## Ca3Fe2Mo2O12 (space group P1)
r2SCAN+U results
magnetic moment per atom: 0.00 μ_B/atom

## Li3Ba2HgSb4 (space group P-4m2)
r2SCAN+rVV10 results
Fermi-level DOS projected onto Ba 5d orbitals (per eV per Ba atom): 0.035
Fermi-level DOS projected onto Hg 5d orbitals (per eV per Hg atom): 0.001
Fermi-level DOS projected onto Sb 5s orbitals (per eV per Sb atom): 0.016
Fermi-level DOS projected onto Sb 5p orbitals (per eV per Sb atom): 0.16